First-principles data

We ran r2SCAN+U on CrTcO4Cl (P-1) and found that its hole mass along an axis tilted 16° from [1−11] is 3.5 mₑ, its hole mass along an axis tilted 17° from [111] is 10 mₑ and its hole mass along an axis tilted 13° from [10−1] is 21 mₑ.

We ran r2SCAN+rVV10 on TlZnSbCl6 (P312) and found that its effective mass of holes in the a–b plane is 2.8 mₑ and its effective mass of holes in the c direction is 1.9 mₑ.

We ran r2SCAN+rVV10 on Ba2MgAs2 (Cmc21) and found that its effective mass of holes in the a direction is 0.36 mₑ, its effective hole mass parallel to b is 1.2 mₑ and its effective mass of holes in the c direction is 1.4 mₑ.

When SrNb2O6 (Pbam) is calculated with r2SCAN meta-GGA, the effective mass of holes in the c direction is 1.3 mₑ, the effective hole mass parallel to b is 3.4 mₑ and the effective mass of holes in the a direction is 5.4 mₑ.